{"compound": "tetragonal Ni₇AlGe₂", "space_group": "I4/mmm, #139", "system": "(001) biaxial strain, ε_∥ = +1.5%, ε_⊥ = 0", "method": "r2SCAN meta-GGA", "mean distance to the nearest neighbour [Å]": 2.379, "shortest distance from Al to its first shell of neighbours [Å]": 2.497, "longest distance from Al to its first shell of neighbours [Å]": 2.646}
{"compound": "CdScPdNi", "space_group": "F-43m", "method": "PET-OMat-S (machine-learned potential)", "formation energy [eV per atom]": -0.49}
{"compound": "Fe3Pt", "space_group": "P2/m", "method": "HSE12s", "density of states within about 0.2 eV of the Fermi level [states/eV per atom]": 0.269, "spin polarisation near the Fermi level [%]": -26.86, "largest spin moment on one atom [μB]": 3.277, "experiment": "Fe3Pt (ordered fcc, Pm-3m): ordered moment = 2.7 μB (for Fe)"}
{"compound": "Ru2N", "space_group": "I41/amd", "method": "r2SCAN meta-GGA", "lattice constant a [Å]": 4.048, "lattice constant c [Å]": 8.246, "density [g/cm³]": 10.63, "mean distance to the nearest neighbour [Å]": 2.029}
{"compound": "Fe2PtNiSi4", "space_group": "Amm2", "method": "PET-OMat-S (machine-learned potential)", "volume [Å³ per atom]": 12.4}
{"compound": "Ir2Ni12CuAg", "space_group": "Cmmm", "method": "r2SCAN meta-GGA", "formation energy [eV per atom]": 0.09}
{"compound": "NbWPtCu", "space_group": "Pmm2", "system": "at 16 GPa", "method": "HSE06 hybrid DFT", "density of states within about 0.2 eV of the Fermi level [states/eV per atom]": 0.491, "mean Fermi velocity [10⁵ m/s]": 5.293}
{"compound": "infinite-layer SrCuO2", "space_group": "P4/mmm", "method": "GGA-PBEsol", "density of states within about 0.2 eV of the Fermi level [states/eV per atom]": 0.178, "mean Fermi velocity [10⁵ m/s]": 6.758}
{"compound": "SrPbHf2O6", "space_group": "Pmma", "system": "Pmma order with 33% unlike pairs", "method": "r2SCAN meta-GGA", "volume [Å³ per atom]": 13.7}
{"compound": "orthorhombic BaCuGa₂", "space_group": "Cmcm, #63", "method": "r2SCAN meta-GGA", "volume [Å³ per atom]": 22.8}
{"compound": "rhombohedral Ag₇Zr₆F₃₁", "space_group": "R3̄, #148", "system": "+0.5% axial strain in the [112̄0] direction", "method": "HSE06 hybrid DFT", "electron effective mass [electron masses]": 0.72}
{"compound": "YFeO3", "space_group": "Imma", "method": "GGA-PBEsol", "density of states within about 0.2 eV of the Fermi level [states/eV per atom]": 0.736, "spin polarisation near the Fermi level [%]": -67.76, "largest spin moment on one atom [μB]": 2.480}